| Formula | Space group | Case | Method | Remark | Result |
|---|---|---|---|---|---|
| hexagonal Mo3VS8 | P-6m2, no. 187 | - | PBE+D3(BJ) | - | mean density of states in a window of roughly ±0.4 eV centred on EF 0.157 states/eV per atom; spin polarisation in the vicinity of the Fermi level -22.10 %; maximum site-projected spin moment 0.726 Bohr magnetons |
| rhombohedral InAlGa2O6 | R3, no. 146 | - | PBE0@PBE | - | computed direct band gap 4.862 eV |
| cubic NiTiF6 | Fm-3m, no. 225 | - | B3LYP | - | computed bandgap 5.1 eV |
| NaLiP2Se4 | Cm | - | GGA-PBEsol | - | formation enthalpy -0.5 eV atom⁻¹ |
| Pb3Si5 | Cm | - | GGA-PBEsol | - | density ρ 6.444 g/cc; nearest-neighbor distance averaged over all atoms 2.521 angstrom; unit-cell parameter a 16.06 angstrom; b 3.815 angstrom; cell length c 6.426 angstrom; lattice parameter β (conventional cell) 93.98 deg |
| cubic Cr2CoGa | Fm-3m, no. 225 | at 4.5 GPa | GGA-PBE | doubtful | spin polarisation in the vicinity of the Fermi level 66.77 % |
| β-CdAu | - | - | GGA-PBE | - | bulk modulus B 93 GPa |
| trigonal SrBiSbO6 | P312, no. 149 | at 15 GPa | GGA-PBEsol | - | electron band mass 0.41 mₑ |